Calculated properties

Crystal  Symmetry  Method  Lowest zone-center optical phonon frequency (negative if imaginary) [cm-1]
LiB  P63/mmc  HSEsol  102.5